Simulation summary

Calculations on an O atom (neighbours Ga at 1.91 Å (which has 5 O), Zn at 1.92 Å (5 O), Ga at 2.07 Å (5 O), Zn at 2.13 Å (5 O); 3.68 Å from the defect) at an O vacancy (charge 0; the missing O was bonded to 3 Ga; nearest metals Ga at 1.6 Å, Ga at 1.7 Å, Ga at 2.1 Å, Zn at 2.8 Å and Ga at 3.0 Å) in amorphous Ga-Zn oxide (Ga:Zn = 5:1) with r2SCAN with half a core hole (remark: such values missed their lab check; a learned potential made the glass) yield an O K-edge onset energy relative to that of the same atom in the defect-free cell of -0.28 eV and an O K-edge NEXAFS centroid shift referenced to the same atom without the defect of 0.38 eV.
With HSE06-D3(BJ)//r2SCAN+rVV10 with a ωB97M-V cluster correction, we obtain for the reaction SiH2CH3* + H* → SiH2* + CH4(g) (elimination from an adsorbed fragment; the group's CH3 leaves with the other site's H) at neighbouring atoms of two dimers in one row (Ge-SiH2CH3 and Ge-H) on Ge(001)-(2×1) with all other surface sites capped by H (2.56 nm² supercell) (remark: not checked against measurements; a lower path may exist; a spin crossing wasn't calculated; a state with two lone dangling bonds may have a lower, spin-polarized form; other bonds change too; the path's product lies well above the lowest) a reverse barrier from the adsorbed products of 1.28 eV.
With r2SCAN+rVV10, we obtain for the reaction Ge-O-H* + Sn(NMe2)4 → Ge-O-Sn(NMe2)3* + HNMe2 (next cycle's ligand exchange; following O-H* + GeCl4 → O-GeCl3* + HCl and then O-GeCl3* + H2O → O-GeCl2(OH)* + HCl and then O-GeCl2(OH)* + H2O → O-GeCl(OH)2* + HCl and then O-GeCl(OH)2* + H2O → O-Ge(OH)3* + HCl; the grafted Ge is bonded to one O of the surface) on (101) face of α-cristobalite (SiO₂) bearing 4.9 single silanols (≡Si–OH) per square nanometre (cell area 1.63 nm²) a Hirshfeld partial charge of the reacting H at the TS of 0.07 e, a Hirshfeld partial charge of the reacting Sn at the TS of 0.68 e, a Hirshfeld partial charge of the reacting N at the TS of -0.13 e, a position of the slab's highest filled level on the vacuum scale following the reaction and release of any volatile product of -5.32 eV and a post-reaction slab LUMO (vs. vacuum, any volatile product removed) of -1.80 eV.
Calculations on MoCl4 adsorbed on Mo(110) precovered with 10.7 CO per nm² (1.12 nm² cell) with rev-vdW-DF2 (remark: it may split as it lands; a ligand has nearly left the adsorbed molecule) yield a Bader net charge Q_ads of 0.41 e, an adsorption-induced work function change of -0.56 eV and a harmonic ν_max of the adsorbate of 421 cm⁻¹.
With LAK on r2SCAN geometries, we obtain for an In atom (bonded to 7 O; 3.75 Å from the defect) at an O vacancy holding one H (charge -1; as H on metal; the missing O was bonded to 3 In and 1 Zn; nearest metals Zn at 1.7 Å, In at 1.9 Å, In at 2.0 Å, In at 2.4 Å and Ga at 3.7 Å) in amorphous In-Ga-Zn-O (In:Ga:Zn = 2:1:1) (remark: such values missed their lab check, which had only other elements; a learned potential made the glass; it may ionize in a larger cell; metals trap two of the electrons, and in HSE06 such forms are almost never as stable as charge +1) a ¹¹⁵In NQCC (C_Q) of -120 MHz.
With HSE06 ΔSCF, we obtain for an Al atom (bonded to 3 O at 1.80 Å; 1.8 Å from the defect's centre; 2.2 Å into the amorphous Al2O3 from the interface) at an O vacancy (charge +1; spin moment 1 μB; 2.6 Å into the amorphous Al2O3 from the interface) in a stack of non-crystalline Al₂O₃ layer over a non-crystalline SiO₂ underlayer (remark: atoms' shifts narrowly missed their lab check; one small model of the interface; the mean of any spin-split line; the frozen core made Al's shifts 12% off in test molecules; not converged with the cell's size) an Al 2p core-level shift (CLS) referenced to the same atom in the defect-free cell of 0.14 eV.
Calculations on a surface O atom (bonded to Zn, and to W of the adsorbate; 0.2 Å above the adsorbate-free surface's top heavy atom) beside reacted WF6 (split into F5W (on O and Zn) and F (on Zn)) on fluorinated hexagonal (wurtzite) ZnO(101̄0) with a surface F density of 11.9 nm⁻² (adsorbed at a surface density of 0.75 × 10¹⁴ per cm²) with r2SCAN on r2SCAN+rVV10 geometries (remark: the surface is metastable, as it has a lower form; other products may be lower; less sure, as electrons probably drifted into a level that the hole pulls down) yield a Bader charge of O with the core hole (hole charge included) of -0.60 e.
With ωB97X-D3(BJ), we obtain for the reactant complex of the gas-phase protolysis ScBr3 + CH3CH2OH → Sc(CH3CH2O)Br2 + HBr (singlet) a ΔS(298 K, 1 bar) relative to separated reactants of -153.8 J/(mol K) and a Σq_Hirshfeld (atoms of reactant 1) of -0.32 e.
With r2SCAN+rVV10, we obtain for an isolated Mn adatom at the A-type step (square microfacet) of Au(111) (remark: this method missed its lab check on metal adatoms) an adatom binding energy at the foot of the step, relative to the free atom (negative if bound) of -3.748 eV.
Calculations on a Ga atom (bonded to 4 O; 3.31 Å from the defect) at an O vacancy (charge 0; the missing O was bonded to 2 Ga and 1 Zn; nearest metals Ga at 1.5 Å, Ga at 1.6 Å, Zn at 3.3 Å, Ga at 3.3 Å and Ga at 3.5 Å) in non-crystalline Ga-Zn oxide of metal composition Ga:Zn = 2:1 with DFT (r2SCAN) (remark: not checked against measurements; a learned potential made the glass; with the core hole its sign may differ) yield a Ga 1s BE shift (initial state only) vs. mean Ga BE of the defect-free film of -0.47 eV and a Ga 1s binding energy shift in the initial-state approximation, relative to the same atom without the defect of -0.07 eV.
Calculations on the point defect Ce_Be in bromellite (beryllium monoxide) with r2SCAN with HSE06 band edges (remark: less sure for a partly filled d or f shell; a charge may not be stable; the host's gap may be too narrow; not checked against measurements) yield a (−/2−) charge transition level above the VBM of 8.84 eV, a (−/2−) charge transition level below the CBM of 0.72 eV, a (2−/3−) charge transition level above the VBM of 9.01 eV and a (2−/3−) charge transition level below the CBM of 0.56 eV.
Calculations on a Ga atom (bonded to 4 O; to 5 O without the defect; 3.85 Å from the defect) at an O vacancy (charge +2; the missing O was bonded to 2 Ga and 2 Zn; nearest metals Ga at 2.0 Å, Zn at 2.4 Å, Ga at 2.8 Å, Zn at 2.9 Å and Zn at 3.3 Å) in amorphous In-Ga-Zn-O (In:Ga:Zn = 1:4:1) with HSE06 on r2SCAN geometries (remark: such values missed their lab check; a learned potential made the glass) yield a quadrupole interaction constant C_Q of the ⁷¹Ga nucleus of 19.2 MHz.
Calculations on the gas-phase dissociative ionization e⁻ + SeMe(NiPr2) → Se(NiPr2)⁺ + CH3 + 2 e⁻ with PBE0-D3(BJ)//ωB97X-D3(BJ) (remark: not checked against measurements) yield a thermodynamic energy threshold E_thr at 0 K of 9.43 eV.
Calculations on the gas-phase proton-transfer reaction SiBr₂(OCH₃)₂ + CH₃OH → SiBr(OCH₃)₃ + HBr with PBE0-D3(BJ)//ωB97X-D3(BJ) (remark: the same calculation in ωB97M-V missed its lab check on activation energies) yield a ΔH‡(298 K) relative to separated reactants on the singlet surface of 42.5 kJ/mol.
With DFT (r2SCAN), we obtain for an O atom (bonded to 3 Ga; 3.15 Å from the defect) at interstitial H (charge +1; as a hydroxyl; nearest metals Ga at 2.4 Å, Ga at 2.5 Å, Ga at 3.0 Å, Ga at 3.1 Å and Ga at 3.2 Å) in amorphous Ga2O3 (remark: not checked against measurements; a learned potential made the glass; without the cell's charged background, about 0.2 eV higher per unit of positive charge; with the core hole its sign may differ) an O 1s BE shift (initial state only) vs. mean O BE of the defect-free film of -0.15 eV and an O 1s binding energy shift in the initial-state approximation, relative to the same atom without the defect of 0.07 eV.
Calculations on Cu on Si's site in NiSi2 (Fm-3m) (rich limits set by the pure elements or spontaneous vacancies, ignoring other compounds) with PBEsol on r2SCAN geometries (remark: not checked against measurements) yield a heat of solution of bulk copper at the Ni-rich limit of -1.00 eV and a heat of solution of bulk copper at the Si-rich limit of -0.33 eV.
With DFT (r2SCAN), we obtain for cubic SrTiO3 (Pm-3m) with Sb on 12.5% of the Ti sites (2.1×10²¹ cm⁻³) (periodic array of neutral dopants, at the undoped r2SCAN lattice, site symmetry m-3m) (remark: not checked against measurements; forms that distort the whole host were lower) a mean nearest-neighbour distance of antimony of 1.948 Å, a displacement Δr of Sb relative to the host lattice site of 0.00 Å and a mean undoped-host bond length at the substitution site of 1.953 Å.
Calculations on a Zn atom (neighbours O at 1.93, 1.98, 2.02 and 2.04 Å; nearest metal Zn at 2.91 Å; 2.23 Å from the defect) at interstitial H (charge +1; as a hydroxyl; nearest metals Zn at 2.2 Å, Zn at 2.5 Å, In at 2.7 Å, In at 2.8 Å and Zn at 2.8 Å) in amorphous In-Zn oxide (In:Zn = 1:3) with HSE06 ΔSCF on r2SCAN geometries (remark: not checked against measurements; a learned potential made the glass; without the cell's charged background, about 0.2 eV higher per unit of positive charge) yield a Zn 2p XPS binding energy shift vs. the mean over Zn atoms in the defect-free film of 0.33 eV.
Calculations on a shorted capacitor of tetragonal (P42/nmc) Hf0.5Zr0.5O2 (100) between RuAl(110) electrodes (8 cation planes thick, ordered alloy, clamped to the polar phase's lattice, pseudocubic indices, fourfold axis in the plane along the polar phase's long axis, CsCl-type RuAl strained to fit the film, abrupt single-domain model) with spin-polarized r2SCAN+rVV10 on geometries relaxed without spin (remark: not checked against measurements) yield a relative energy (same capacitor with a polar film = 0) of 58 meV per formula unit.
With r2SCAN with HSE06 band edges + a polaron self-interaction correction, we obtain for the point defect Ba_Zn in zinc-blende ZnSe (under the most favourable growth conditions for the dopant, Δμ_Ba = -3.07 eV and Δμ_Zn = 0 eV relative to the elemental phases) (remark: not converged with the cell's size; not checked against measurements) a ΔEf(q = +1) with the Fermi energy at the VBM of 2.02 eV.
With hybrid DFT (HSE06), we obtain for the Al_Hf–Ti_Hf center in m-hafnium dioxide (charge 0, spin 1/2, about C1 symmetry, nucleus: Al with 6 O at 1.85 to 2.10 Å, part of the defect, 2.1 Å from the atom with the most spin) (remark: a lower, rearranged state exists; the isotropic part lacks core polarization) a smallest-magnitude principal component of A(²⁷Al) of -13.3 MHz, an aluminum-27 A-tensor principal value ranked second by magnitude of -15.8 MHz and a largest-magnitude principal component of A(²⁷Al) of -15.8 MHz.
With RPBE//rev-vdW-DF2, we obtain for CH₃CH₂O on Rh(111) with 2.5 Me-amd nm⁻² preadsorbed (1.57 nm² cell, Me-amd: N,N'-dimethylacetamidinate) (remark: the same calculation in rev-vdW-DF2 missed its lab check on clean surfaces; the clean surface's cell may differ in width) a coverage-induced change in adsorption energy from the clean surface (positive if weaker) of 0.54 eV.
Calculations on an O atom (neighbours Ga at 1.91 Å (which has 5 O), Zn at 1.98 Å (4 O), Zn at 2.00 Å (5 O), Zn at 2.02 Å (4 O)) in amorphous Ga-Zn oxide (Ga:Zn = 1:1) (defect-free, quenched sample 8, 1 eV broadening, energy scale calibrated to ZnO's measured peak) with r2SCAN with a full core hole (remark: not checked against measurements; a learned potential made the glass) yield an oxygen K-edge photoabsorption cross section at peak 1 of 3 of 0.99 Mb, a cross section at the 2nd of 3 maxima in the O K-edge NEXAFS of 0.92 Mb and an O K-edge XANES intensity at the top of peak 3 of 3 (as a cross section) of 0.61 Mb.
Calculations on the point defect Ge_In in ordered In₀.₂₅Al₀.₇₅P (P4̄3m) (atomically ordered alloy) with hybrid DFT (HSE06) yield a shortest Ge–P bond length, q = +1 of 2.36 Å, an off-center distance of the Ge dopant, charge state +1 of 0.02 Å, a shortest Ge–P bond length, q = 0 of 2.43 Å and an off-center distance of the Ge dopant, charge state 0 of 0.01 Å.
With PBEsol on r2SCAN geometries, we obtain for interstitial Li (Liᵢ) diffusion in divanadium nitride (V₂N) (P3̄1m) (remark: not checked against measurements) an Em (3D) of 1.14 eV and a formation energy of the highest transition state for Li migration, referenced to bulk Li of 4.90 eV.
With LAK on r2SCAN geometries, we obtain for crystalline BAs (F-43m) containing 3.12 Si_As impurities per hundred As sites (1.1×10²¹ cm⁻³) (periodic dopants in charge state q = 0, undoped lattice parameters from r2SCAN, w/o SOC) (remark: not checked against measurements) a VBM position above EF of 0.373 eV and a CBM position above EF of 2.035 eV.
With PBEsol on r2SCAN+rVV10 geometries, we obtain for a shorted capacitor of polar (Pca21) ZrO2 (001) between Ta-ended TaC(111) electrodes (8 cation planes thick, rock-salt TaC strained to fit the film, abrupt single-domain model, polarization counted from cubic fluorite) (remark: the same calculation in r2SCAN+rVV10 missed its lab check; includes any change in the interface's bonding) a change in electron Schottky barrier height on polarization reversal (P away from minus toward the electrode) of -0.73 eV.
With rev-vdW-DF2, we obtain for atomic F adsorbed on Si-terminated C54-TiSi2(111) precovered with 13.2 F per nm² (supercell area of 1.36 nm²) (remark: this method missed its lab check on clean surfaces; the surface itself rearranges; the layer rearranges into a lower form than its reference; the layer has a lower arrangement that the search missed; the search may have missed a lower arrangement of the layer; may include a further rebuilding of the surface; the layer is metastable) an energy of adsorption (negative = exothermic) of -5.89 eV.
With RPBE//rev-vdW-DF2, we obtain for the reaction Co(EtCp)2* → Co(cyclo[C(CHCH3)CHCHCHCH])(EtCp)* + H* on Co/Si-terminated CoSi2(110) (remark: this method puts whole depositions too far uphill) a surface reaction energy ΔE, each adsorbate in its own cell of 1.45 eV.
Calculations on the Sr_La–V_O center in hexagonal lanthanum(III) oxide (charge 0, spin 1/2, on the O site with 6 La at a mean 2.73 Å, about Cs symmetry, nucleus: La with 7 O at 2.35 to 2.73 Å, 5.52 Å from the atom with the most spin) with DD-PBE0 on HSE06 geometries yield a ∫(ρ↑ − ρ↓) dV over the atom's Voronoi cell of 0.001 electrons.
Calculations on SiH₂CH₃ on the Si-terminated PtSi(011) surface (axes b < a < c) with a precoverage of 5.1 F per nm² (supercell area of 1.58 nm²) with rev-vdW-DF2 yield a shortest adsorbate-to-substrate Si–Pt bond distance of 2.50 Å, a maximum C–H bond distance in the adsorbate of 1.10 Å, a d_C–Si of the adsorbed species of 1.88 Å and a d_Si–H of the adsorbed species of 1.49 Å.
Calculations on an N dangling bond (backed by two Si) near the interface of SiO2 on Si3N4 (model 2) (1.6 Å into the a-Si₃N₄ from interface 2) with DFT (r2SCAN) (remark: one site in one model; shallow levels aren't counted) yield an equilibrium trap charge state with EF at Ev of a-Si₃N₄ of 0.00 e and a thermodynamically stable charge state for EF at the a-Si₃N₄ CBM of -1 e.